Computed values

Task: estimate the DFT-r2SCAN result for ZnSc2S4 (Pnma).
Answer: DOS effective mass md* of the conduction band 2.7 m₀, effective conduction band density of states (300 K) 1.1e+20 cm^-3, E_CB2 − E_CB1 0.00 eV, hole effective mass mp* 0.64 m₀, effective hole mass for density of states calculations 0.77 m₀ and effective valence band density of states (300 K) 1.7e+19 cm^-3

Q: What does r²SCAN+rVV10 shifted to the HSE06 gap give for Au4Br3Cl (Cmm2)?
A: The refractive index along the a axis at 589 nm is 2.61, the refractive index along the b axis at 589 nm is 2.61 and the refractive index nc at 589 nm is 2.44.